1. Ni2InSb (P4/mmm): PET-OMat-S (machine-learned potential) (remark: without LO-TO splitting) highest phonon wavenumber at q = 0 (without LO–TO splitting) 166 1/cm
2. WSiC2 (R3m): MACE-MPA-0 (machine-learned potential) (remark: without LO-TO splitting) highest phonon wavenumber at q = 0 (without LO–TO splitting) 699 1/cm
3. MgZnO2 (P3m1), -1.6% [11-20] uniaxial strain: DFT-PBE (remark: without LO-TO splitting) highest phonon wavenumber at q = 0 (without LO–TO splitting) 521 1/cm
4. B2 AlRu (Pm-3m), -3% uniaxial strain along [111]: SevenNet-l3i5 (machine-learned potential) (remark: without LO-TO splitting) highest phonon wavenumber at q = 0 (without LO–TO splitting) 302 1/cm